{"formula": "tetragonal titanium nickel arsenide (Ti3Ni4As4)", "sg": "I-42m", "xc": "r²SCAN", "electron effective mass [m_e]": 1.60}